Within r2SCAN meta-GGA, rhombohedral potassium copper aluminum fluoride (K₂CuAl₃F₁₂) in R3̄m, rhombohedral is found to have an electrons per atom (filled shells, K 3p) of 6.0, a band centre from the valence band top (filled shells, K 3p) of -15.10 eV, an electrons per atom (filled shells, Cu 3d) of 9.9, a band centre from the valence band top (filled shells, Cu 3d) of -0.31 eV, an electrons per atom (filled shells, Al 3p) of 0.5 and a band centre from the valence band top (filled shells, Al 3p) of -9.04 eV. orthorhombic intermetallic La₂Pd₂In in Cmmm, orthorhombic was studied in r2SCAN meta-GGA, where its electrons per atom (filled shells, La 5d) equals 2.0, its band centre from the Fermi level (filled shells, La 5d) equals -2.23 eV, its electrons per atom (filled shells, La 4f) equals 0.2, its band centre from the Fermi level (filled shells, La 4f) equals -2.01 eV, its electrons per atom (filled shells, Pd 4d) equals 9.2 and its band centre from the Fermi level (filled shells, Pd 4d) equals -3.30 eV. monoclinic intermetallic Y₂In₂Ga in C2/m, monoclinic was studied in r2SCAN meta-GGA, where its electrons per atom (filled shells, Y 4d) equals 2.0, its band centre from the Fermi level (filled shells, Y 4d) equals -1.69 eV, its electrons per atom (filled shells, In 5s) equals 1.1, its band centre from the Fermi level (filled shells, In 5s) equals -5.80 eV, its electrons per atom (filled shells, In 5p) equals 2.2 and its band centre from the Fermi level (filled shells, In 5p) equals -2.42 eV. Within r²SCAN+rVV10, monoclinic niobium nickel selenide (Nb₂NiSe₆) in C2/m, monoclinic is found to have an electrons per atom (filled shells, Ni 3d) of 8.7, a band centre from the Fermi level (filled shells, Ni 3d) of -1.90 eV, an electrons per atom (filled shells, Nb 4d) of 4.0, an electrons per atom (filled shells, Se 4p) of 4.3 and a band centre from the Fermi level (filled shells, Se 4p) of -3.19 eV. Within r2SCAN meta-GGA, hexagonal K₃O₉Te₂Y in P6₃/mmc, hexagonal is found to have an electrons per atom (filled shells, K 3p) of 6.0, a band centre from the valence band top (filled shells, K 3p) of -11.52 eV, an electrons per atom (filled shells, Y 4d) of 1.3, a band centre from the valence band top (filled shells, Y 4d) of -2.90 eV, an electrons per atom (filled shells, Te 5s) of 0.7 and a band centre from the valence band top (filled shells, Te 5s) of -9.21 eV. Within r2SCAN meta-GGA, tetragonal sodium terbium oxide (NaTbO₂) in I4₁/amd, tetragonal is found to have an electrons per atom (filled shells, Tb 5d) of 1.3, a band centre from the valence band top (filled shells, Tb 5d) of -1.79 eV, an electrons per atom (filled shells, O 2p) of 5.0 and a band centre from the valence band top (filled shells, O 2p) of -1.20 eV. tetragonal intermetallic Y₃RuAu₂ in P4/mmm, tetragonal was studied in r2SCAN meta-GGA, where its electrons per atom (filled shells, Y 4d) equals 2.1, its band centre from the Fermi level (filled shells, Y 4d) equals -2.39 eV, its electrons per atom (filled shells, Ru 4d) equals 7.5, its band centre from the Fermi level (filled shells, Ru 4d) equals -1.77 eV, its electrons per atom (filled shells, Au 5d) equals 9.6 and its band centre from the Fermi level (filled shells, Au 5d) equals -5.12 eV. orthorhombic intermetallic Sc₂Cu₂Ga₃ in Cmcm, orthorhombic was studied in r2SCAN meta-GGA, where its electrons per atom (filled shells, Ga 4p) equals 2.7 and its band centre from the Fermi level (filled shells, Ga 4p) equals -2.66 eV. Within r2SCAN meta-GGA, Mg2Cu4Au3 in C2/m is found to have an electrons per atom (filled shells, Cu 3d) of 9.8, a band centre from the Fermi level (filled shells, Cu 3d) of -2.76 eV, an electrons per atom (filled shells, Au 5d) of 9.8 and a band centre from the Fermi level (filled shells, Au 5d) of -5.14 eV. orthorhombic H₂O₆STh in Pnma, orthorhombic was studied in r2SCAN meta-GGA, where its electrons per atom (filled shells, Th 6d) equals 1.3, its band centre from the valence band top (filled shells, Th 6d) equals -3.51 eV, its electrons per atom (filled shells, Th 5f) equals 0.5, its band centre from the valence band top (filled shells, Th 5f) equals -2.10 eV, its electrons per atom (filled shells, H 1s) equals 0.3 and its band centre from the valence band top (filled shells, H 1s) equals -4.89 eV. Within r²SCAN+U+rVV10, monoclinic CsGeI₆V in C2, monoclinic is found to have an electrons per atom (filled shells, Cs 5p) of 6.0, a band centre from the valence band top (filled shells, Cs 5p) of -8.24 eV, an electrons per atom (filled shells, Ge 4s) of 1.9, a band centre from the valence band top (filled shells, Ge 4s) of -6.49 eV, an electrons per atom (filled shells, Ge 4p) of 1.9 and an electrons per atom (filled shells, V 3d) of 3.6. Within r2SCAN meta-GGA, rhombohedral intermetallic NbPd₅ in R32, rhombohedral is found to have an electrons per atom (filled shells, Nb 4d) of 3.9, a band centre from the Fermi level (filled shells, Nb 4d) of -3.01 eV, an electrons per atom (filled shells, Pd 4d) of 9.2 and a band centre from the Fermi level (filled shells, Pd 4d) of -3.11 eV. Within r²SCAN+U+rVV10, tetragonal Br₄I₂Rb₂W in I4/mmm, tetragonal is found to have an electrons per atom (filled shells, Br 4p) of 5.4 and a band centre from the valence band top (filled shells, Br 4p) of -2.06 eV. Within r²SCAN+rVV10, tetragonal Fe(BC₄N₄)₂·2H₂O in I4̄2d, tetragonal is found to have an electrons per atom (filled shells, O 2p) of 5.1, a band centre from the valence band top (filled shells, O 2p) of -6.24 eV, an electrons per atom (filled shells, N 2p) of 3.5, a band centre from the valence band top (filled shells, N 2p) of -5.36 eV, an electrons per atom (filled shells, H 1s) of 0.4 and a band centre from the valence band top (filled shells, H 1s) of -9.50 eV. Within r²SCAN+U, triclinic Na₄NiO₆Po in P1̄, triclinic is found to have an electrons per atom (filled shells, Ni 3d) of 8.2, a band centre from the valence band top (filled shells, Ni 3d) of -2.49 eV, an electrons per atom (filled shells, Po 6p) of 1.4, a band centre from the valence band top (filled shells, Po 6p) of -4.68 eV, an electrons per atom (filled shells, O 2p) of 5.1 and a band centre from the valence band top (filled shells, O 2p) of -2.08 eV. Within r2SCAN meta-GGA, cubic lanthanum gold antimonide (LaAu₄Sb) in F4̄3m, cubic is found to have an electrons per atom (filled shells, Sb 5s) of 1.8, a band centre from the Fermi level (filled shells, Sb 5s) of -8.99 eV, an electrons per atom (filled shells, Sb 5p) of 3.6 and a band centre from the Fermi level (filled shells, Sb 5p) of -2.73 eV. monoclinic Ba₂O₆PdTe in C2/m, monoclinic was studied in r2SCAN meta-GGA, where its electrons per atom (filled shells, Te 5p) equals 1.2, its band centre from the valence band top (filled shells, Te 5p) equals -6.19 eV, its electrons per atom (filled shells, O 2p) equals 5.1 and its band centre from the valence band top (filled shells, O 2p) equals -3.17 eV. Within r2SCAN meta-GGA, C14 Laves phase LuRu₂ is found to have an electrons per atom (filled shells, Lu 5d) of 2.1, a band centre from the Fermi level (filled shells, Lu 5d) of -2.47 eV, an electrons per atom (filled shells, Lu 4f) of 14, a band centre from the Fermi level (filled shells, Lu 4f) of -4.37 eV, an electrons per atom (filled shells, Ru 4d) of 7.2 and a band centre from the Fermi level (filled shells, Ru 4d) of -2.66 eV. triclinic potassium thallium sulfide (K₄Tl₂S₅) in P1̄, triclinic was studied in r²SCAN+rVV10, where its electrons per atom (filled shells, K 3p) equals 6.0, its band centre from the valence band top (filled shells, K 3p) equals -13.06 eV, its electrons per atom (filled shells, Tl 6s) equals 1.2, its band centre from the valence band top (filled shells, Tl 6s) equals -6.20 eV, its electrons per atom (filled shells, Tl 6p) equals 1.6 and its electrons per atom (filled shells, S 3p) equals 4.9. rhombohedral strontium zirconium oxide (Sr₂Zr₇O₁₆) in R3̄, rhombohedral was studied in r2SCAN meta-GGA, where its electrons per atom (filled shells, Zr 4d) equals 1.7, its band centre from the valence band top (filled shells, Zr 4d) equals -3.04 eV, its electrons per atom (filled shells, O 2p) equals 5.0 and its band centre from the valence band top (filled shells, O 2p) equals -1.99 eV. Within r2SCAN meta-GGA, orthorhombic intermetallic Sc₃Hf₂Al₃ in Immm, orthorhombic is found to have an electrons per atom (filled shells, Sc 3d) of 1.9, a band centre from the Fermi level (filled shells, Sc 3d) of -1.65 eV, an electrons per atom (filled shells, Hf 5d) of 3.1, a band centre from the Fermi level (filled shells, Hf 5d) of -1.77 eV, an electrons per atom (filled shells, Al 3p) of 2.4 and a band centre from the Fermi level (filled shells, Al 3p) of -2.57 eV. Within r2SCAN meta-GGA, trigonal hafnium niobium gallium carbide (HfNb₃Ga₂C₂) in P3m1, trigonal is found to have an electrons per atom (filled shells, Ga 4p) of 2.1, a band centre from the Fermi level (filled shells, Ga 4p) of -2.89 eV, an electrons per atom (filled shells, C 2p) of 3.2 and a band centre from the Fermi level (filled shells, C 2p) of -4.52 eV. Within r²SCAN+rVV10, In2SnBi in P4/mmm is found to have an electrons per atom (filled shells, In 5s) of 1.5, a band centre from the Fermi level (filled shells, In 5s) of -4.41 eV, an electrons per atom (filled shells, In 5p) of 1.6, an electrons per atom (filled shells, Sn 5s) of 1.6, a band centre from the Fermi level (filled shells, Sn 5s) of -6.55 eV and an electrons per atom (filled shells, Sn 5p) of 2.3. Within r2SCAN meta-GGA, orthorhombic ruthenium gallium antimonide (Ru₆Ga₅Sb) in Immm, orthorhombic is found to have an electrons per atom (filled shells, Sb 5s) of 1.3, a band centre from the Fermi level (filled shells, Sb 5s) of -11.03 eV, an electrons per atom (filled shells, Sb 5p) of 2.9 and a band centre from the Fermi level (filled shells, Sb 5p) of -5.16 eV.